First-principles data

[DFT-PBEsol] AgCu4 [I4/m]: density of states within about 0.2 eV of the Fermi energy = 0.295 states/eV per atom
[DFT-r2SCAN] Fe6TlGe [P4/mmm]: density of states within about 0.2 eV of the Fermi energy = 0.497 states/eV per atom, spin polarization around the Fermi energy = -16.72 %, largest local spin magnetic moment μ_spin = 2.786 Bohr magnetons
[DFT-PBEsol] Pt2Ag2Zn [I4/mmm]: density of states within about 0.2 eV of the Fermi energy = 0.297 states/eV per atom, Voigt–Reuss–Hill shear modulus = 55.72 GPa, VRH Young's modulus = 151.1 GPa, elastic modulus C11 = 273.4 GPa, elastic modulus C12 = 101.0 GPa, elastic modulus C13 = 155.1 GPa
[DFT-PBEsol] Ba2CuO2F2 [I4/mmm], +1.8% [110]/[001] shear strain: density of states within about 0.2 eV of the Fermi energy = 0.105 states/eV per atom, strain energy per atom = 0.401 meV per atom, shear stress = 0.458 GPa
[DFT (LDA)] ZrVC [C2/m]: density of states within about 0.2 eV of the Fermi energy = 0.771 states/eV per atom
[HISS] Pt3In4 [R-3m], with the lattice vectors of Rh3In4: density of states within about 0.2 eV of the Fermi energy = 0.297 states/eV per atom
[rev-vdW-DF2] W2VC2Si [Amm2]: density of states within about 0.2 eV of the Fermi energy = 0.522 states/eV per atom
[TM] VRuCoSi3 [R3m]: density of states within about 0.2 eV of the Fermi energy = 0.672 states/eV per atom
[LDA+SOC] ordered Mg0.5Cd0.5Y [P4mm]: density of states within about 0.2 eV of the Fermi energy = 1.153 states/eV per atom
[LDA+SOC] zinc diarsenide [P-3m1]: density of states within about 0.2 eV of the Fermi energy = 0.353 states/eV per atom, average band velocity magnitude at EF = 9.005 10⁵ m/s
[DFT-HSE06] Y3GaSe2 [Immm], biaxially strained by -2% in the (001) plane: density of states within about 0.2 eV of the Fermi energy = 0.158 states/eV per atom, strain energy per atom = 8.925 meV per atom, mean in-plane stress (negative in compression) = -2.988 GPa
[DFT-HSE06] Hf4CN2 [I4/mmm]: density of states within about 0.2 eV of the Fermi energy = 0.355 states/eV per atom